Task: estimate the r2SCAN+rVV10 result for SrCa2ThS4 [P63/mmc].
Answer: net magnetic moment μ 0.00 μB per atom

Task: estimate the r2SCAN+rVV10 result for CaEu2WO6 [R-3].
Answer: net magnetic moment μ 1.40 μB per atom

Q: What does DFT-r2SCAN give for Sr3MnS5 [P63/m]?
A: The net magnetic moment μ is 0.00 μB per atom.

Q: What does DFT-PBE give for TiNiP [Pnma]?
A: The net magnetic moment μ is 0.00 μB per atom.

Task: estimate the DFT-r2SCAN result for CsBe4P3 [P4/mmm].
Answer: net magnetic moment μ 0.00 μB per atom

Task: estimate the r2SCAN+rVV10 result for La8P3I9 [C2/m].
Answer: net magnetic moment μ 0.00 μB per atom

Q: What does r2SCAN+rVV10 give for Sr2NCl [R-3m]?
A: The net magnetic moment μ is 0.00 μB per atom.

Task: estimate the r2SCAN+rVV10 result for KLaGeS4 [P21].
Answer: net magnetic moment μ 0.00 μB per atom

Q: What does DFT-r2SCAN give for TiNbCo2 [Fm-3m]?
A: The net magnetic moment μ is 0.74 μB per atom.

Q: What does DFT-PBE give for K2LiVO4 [C2/m]?
A: The net magnetic moment μ is 0.00 μB per atom.

Q: What does DFT-r2SCAN give for ZnSnSb2 [I-42d]?
A: The net magnetic moment μ is 0.00 μB per atom.

Q: What does DFT-PBE give for Na3LuBr6 [P21/c]?
A: The net magnetic moment μ is 0.00 μB per atom.

Task: estimate the r2SCAN+U result for Yb2Ni2O7 [Fd-3m] (remark: the magnetic order is undecided).
Answer: net magnetic moment μ 0.18 μB per atom

Q: What does DFT-PBE give for Th3Pt3Sb4 [I-43d]?
A: The net magnetic moment μ is 0.00 μB per atom.

Task: estimate the r2SCAN+U result for AgMoO2F4 [C2/m].
Answer: net magnetic moment μ 0.00 μB per atom

Q: What does DFT-r2SCAN give for MgFe2As2 [Pmma]?
A: The net magnetic moment μ is 0.00 μB per atom.

Q: What does DFT-r2SCAN give for RbTiH4 [P4/mmm]?
A: The net magnetic moment μ is 0.00 μB per atom.

Q: What does DFT-r2SCAN give for La4Cu3IrO12 [P-1]?
A: The net magnetic moment μ is 0.10 μB per atom.

Task: estimate the DFT-r2SCAN result for ScNiGe2 [Cmcm].
Answer: net magnetic moment μ 0.00 μB per atom

Q: What does DFT-PBE give for 321 MAX phase Nb3CAs2?
A: The net magnetic moment μ is 0.00 μB per atom.

Q: What does DFT-r2SCAN give for La2CI2 [R-3m]?
A: The net magnetic moment μ is 0.00 μB per atom.

Q: What does DFT-r2SCAN give for fluorite-type SrCl2 [Fm-3m]?
A: The net magnetic moment μ is 0.00 μB per atom.

Q: What does r2SCAN+rVV10 give for rhombohedral Al4C3?
A: The net magnetic moment μ is 0.00 μB per atom.

Q: What does DFT-r2SCAN give for LaCoGe [I41md]?
A: The net magnetic moment μ is 0.00 μB per atom.

Task: estimate the r2SCAN+rVV10 result for NaLiMnS2 [P3m1].
Answer: net magnetic moment μ 0.00 μB per atom

Task: estimate the DFT-r2SCAN result for Ca7Zn2N10 [I4/mmm].
Answer: net magnetic moment μ 0.10 μB per atom

Task: estimate the r2SCAN+rVV10 result for Cs3Ag3F13 [P-1] (remark: the magnetic order is undecided).
Answer: net magnetic moment μ 0.00 μB per atom

Task: estimate the DFT-r2SCAN result for CaFe6Ga6 [Immm] (remark: the magnetic order is undecided).
Answer: net magnetic moment μ 0.00 μB per atom

Task: estimate the r2SCAN+U result for Mn2O3(OH) [Cc].
Answer: net magnetic moment μ 1.00 μB per atom

Q: What does DFT-r2SCAN give for Rb4CuO4 [P-1]?
A: The net magnetic moment μ is 0.00 μB per atom.

Q: What does DFT-r2SCAN give for BaTe2O7 [Imma]?
A: The net magnetic moment μ is 0.00 μB per atom.

Q: What does DFT-r2SCAN give for WFe2 [P63/mmc]?
A: The net magnetic moment μ is 1.73 μB per atom.